First-principles data

When a F–Mn defect pair (F<sub>i</sub>–Mn<sub>Ga</sub>) in GaN (charge +2, spin 1/2, about Cs symmetry, nucleus: N with 1 Mn at 1.56 Å and 1 Ga at 2.03 Å, 1.56 Å from the atom with the most spin) is calculated with HSE06 (remark: may be spin-contaminated), the isotropic ¹⁴N hyperfine coupling a is -25.6 MHz, the axial ¹⁴N hyperfine coupling b (A∥ = a + 2b) is -21.1 MHz, the quadrupole coupling eQVzz/h of ¹⁴N is 4.42 MHz, the field-gradient asymmetry η is 0.04, the net spin on the atom (in its Voronoi cell) is -0.537 electrons and the net s spin on the atom (in its PAW sphere) is -0.016 electrons.